Calculated properties

crystal & system & method & remark & isotropic hyperfine coupling constant of ¹⁷⁷Hf [MHz] & dipolar ¹⁷⁷Hf hyperfine coupling constant T (A∥ = a$_{iso}$ + 2T) [MHz] \\
\hline
ferroelectric orthorhombic HfO$_{2}$ & complex formed by the O vacancy and a Sr dopant on a Hf site (VO–SrHf), charge +1, spin 1/2, on the O site with 3 Hf at a mean 2.10 Å, about C1 symmetry, nucleus: Hf with 7 O at 2.09 to 2.24 Å, 3.79 Å from the atom with the most spin & HSE06 & this charge is never the stable one; the electron may be partly the host's own; the isotropic part lacks core polarization & -10.3 & 1.11 \\